Q: What does PBEsol give for the (10-10) surface of TiRhAs (space group P-62m) (22.3 Å film)?
A: The surface energy is 2.17 J/m².

Q: What does HSE06 give for a trigonal UBi2O6(11-20) slab (space group P-3m1) (5.8-Å-thick slab)?
A: The surface energy is 0.23 J/m².